PBEsol ΔSCF on r²SCAN+rVV10 geometries predicts that an N atom (in C2H5N; bonded to 2 C, and to 2 Co of the surface) of the adsorbed product of the step NMe2* → MeN=CH2* + H* (earlier: NMe2 is adsorbed alone) on Co(0001) (clean surface) (adsorption density 1.19 nm⁻²) (remark: not checked against measurements; the product may have lower forms) has a core-level N 1s binding-energy shift (relative to N bonded to H and 2 C in gaseous HNMe2, after adding the adsorbate-free surface's work function) of -1.28 eV. r²SCAN ΔSCF on r²SCAN+rVV10 geometries gives an N atom (in C6H20N4Ta; bonded to 2 C and Ta; one of 3 alike) of the adsorbed product of the step N-Ta(NMe2)4* + NH3 → N-Ta(NH2)(NMe2)3* + HNMe2 (earlier: Ta(NMe2)5 binds at N-H and loses NMe2 as HNMe2) on β-Si3N4(0001) with 6.0 NH2 and 6.0 NH per nm² (coverage 0.67 per nm²) (remark: not checked against measurements; the product may have lower forms) a core-level N 1s binding-energy shift relative to N bonded to 2 C and Ta in gaseous Ta(NMe2)5, a mean over 5 such atoms of -0.91 eV, a ground-state (initial-state) contribution to the N 1s binding-energy shift relative to N bonded to 2 C and Ta in gaseous Ta(NMe2)5, averaged over 5 such atoms of -0.14 eV and a ΔBE_FS(N 1s) vs. N bonded to 2 C and Ta in gas-phase Ta(N(CH3)2)5, averaged over 5 such atoms of -0.77 eV. r²SCAN ΔSCF on r²SCAN+rVV10 geometries predicts that an N atom (bonded to 2 C and Si) of intact adsorbed SiMe2(NMe2)2 on bare monoclinic HfO2(001) (coverage 0.95 per nm²) (remark: not checked against measurements; the surface is metastable, as it has a lower form; a bond of the surface opens) has a N 1s XPS chemical shift vs. N bonded to 2 C and one Si in gas-phase BDMADMS of 0.46 eV, an initial-state N 1s binding-energy shift vs. N bound to 2 C and Si in gas-phase bis(dimethylamino)dimethylsilane of 1.45 eV and a final-state screening contribution to the N 1s core-level shift vs N bound to 2 C and one Si in gaseous bis(dimethylamino)dimethylsilane of -0.99 eV. RPBE ΔSCF on r²SCAN+rVV10 geometries gives an N atom (bonded to 2 C and Hf, and to Ru of the surface) of intact adsorbed HfCp(NMe2)3 on Ru(0001), with a quarter layer of O in hcp hollows (2×2) (coverage 0.99 per nm²) (remark: not checked against measurements) a core-level N 1s binding-energy shift (relative to N bonded to 2 C and Hf in gaseous HfCp(NMe2)3, a mean over 3 such atoms, after adding the adsorbate-free surface's work function) of 0.26 eV. PBEsol ΔSCF on r²SCAN geometries gives Sc incorporated on the Ga sublattice paired with Sn incorporated on the Ga sublattice (Sc_{Ga}–Sn_{Ga}) in hexagonal GaN (charge +1, atom: N with 2 Ga at 1.95 to 1.96 Å, 1 Sn at 2.03 Å and 1 Sc at 2.10 Å, 2.0 Å from the defect) (remark: such values missed their lab check) a N 1s core-level shift relative to the perfect crystal of 0.40 eV. PBEsol ΔSCF on r²SCAN+rVV10 geometries gives an N atom (in a molecule with no bond to the surface; bonded to C and Mo; one of 2 alike) of intact adsorbed Mo(NtBu)2(NMe2)2 on hydroxyl-covered (0001) face of alpha-Al2O3 bearing 15.3 bridged OH groups per square nanometre (adsorption density 0.73 nm⁻²) (remark: not checked against measurements) a core-level N 1s binding-energy shift (relative to N bonded to C and Mo in gaseous Mo(NtBu)2(NMe2)2) of -0.66 eV. HSE06 ΔSCF on r²SCAN+rVV10 geometries gives an N atom (bonded to 2 H and C, and to Zn of the surface; donating an H bond to F) of intact adsorbed aniline on fluorinated wurtzite ZnO(10-10), with 11.9 F per nm² (coverage 0.75 per nm²) (remark: not checked against measurements; the surface is metastable, as it has a lower form; a bond of the surface opens) a N 1s BE shift (ref. N bonded to 2 H and C in PhNH2 gas) of 1.99 eV. PBEsol ΔSCF on r²SCAN+rVV10 geometries predicts that an N atom (in C10H28N5Ta; bonded to 2 C and Ta; N-C 1.32 to 1.47 Å, N-Ta 2.23 Å) of reacted Ta(NMe2)5 (split into C10H28N5Ta (on Ir and O) and 2 × H (on Ir)) on Ir(111)-(2×2) with 0.25 ML of O in fcc sites (adsorption density 0.98 nm⁻²) (remark: not checked against measurements; other products may be lower) has a core-level N 1s binding-energy shift (relative to N bonded to 2 C and Ta in gaseous Ta(NMe2)5, a mean over 5 such atoms, after adding the adsorbate-free surface's work function) of 0.37 eV. r²SCAN ΔSCF on r²SCAN+rVV10 geometries gives an N atom (in C12H33N4Ti; bonded to 2 C and Ti; N-C 1.45 to 1.46 Å, N-Ti 1.98 Å) of reacted Ti(NEtMe)4 (turned into C12H33N4Ti (with H from the slab, on O)) on α-cristobalite SiO2(101) with 4.9 single silanols per nm² (coverage 0.61 per nm²) (remark: not checked against measurements; other products may be lower) a core-level N 1s binding-energy shift (relative to N bonded to 2 C and Ti in gaseous Ti(NEtMe)4) of 0.02 eV and an initial-state part of the N 1s shift (relative to N bonded to 2 C and Ti in gaseous Ti(NEtMe)4) of 0.62 eV. PBEsol ΔSCF on r²SCAN+rVV10 geometries predicts that an N atom (in C4H10N; bonded to 2 C, and to Ti of the surface) of the adsorbed product of the step SiH2(NEt2)2 → SiH2(NEt2)* + NEt2* on bare, unpassivated (100) TiN (adsorption density 0.86 nm⁻²) (remark: not checked against measurements; the program warned about the relaxation's electronic state; the product may have lower forms; the hole is probably overscreened in this small cell) has a core-level N 1s binding-energy shift (relative to N bonded to 2 C and Si in gaseous SiH2(NEt2)2, after adding the adsorbate-free surface's work function) of -2.89 eV. PBEsol ΔSCF on r²SCAN+rVV10 geometries gives an N atom (in C4H12HfN2; bonded to 2 C and Hf, and to Ti of the surface) of the adsorbed product of the step Hf(NMe2)3* → Hf(NMe2)2* + NMe2* (earlier: Hf(NMe2)4 dissociates at its bond to NMe2) on bare anatase TiO2(101) (coverage 0.86 per nm²) (remark: not checked against measurements; the product may have lower forms) a core-level shift (CLS) of N 1s referenced to the N atom with 2 C and one Hf as nearest neighbors in an isolated Hf(NMe2)4 molecule of 0.35 eV. HSE06 ΔSCF gives an N atom (bonded to 4 Ga at 1.90 to 2.00 Å; 2.3 Å from the defect's centre; 6.2 Å into the GaN from the interface at the N face (000-1) of GaN) at interstitial H (charge -1; 4.9 Å into the GaN from the interface at the N face (000-1) of GaN) in a stack of Al2SiO5 on GaN(0001) (remark: atoms' shifts narrowly missed their lab check; one small model of the interface) a N 1s CLS vs. the same atom with the defect absent of -0.62 eV.